Computed values

Q: What does RPBE give for In impurity at the (11-21) symmetric tilt boundary with [1-100] tilt axis in hexagonal close-packed Ru (one solute atom per 0.84 nm²) (remark: only its sign in r2SCAN was checked against measurements)?
A: The Rice-Wang ΔW_sep per solute, most favorable free-surface site on either side of the fracture (< 0 embrittling) is -2.38 eV.

Task: estimate the r²SCAN+rVV10 result for La,V-codoped polar orthorhombic HfO2 (Pca2₁) with 6.25% La and 6.25% V on the cation sites (stress-free, one quasi-random Hf28La2V2O64 cell).
Answer: mean Born dynamical charge of La 4.36 e, mean Born dynamical charge of Hf 5.23 e, mean Born dynamical charge of V 5.40 e and mean Born dynamical charge of O -2.59 e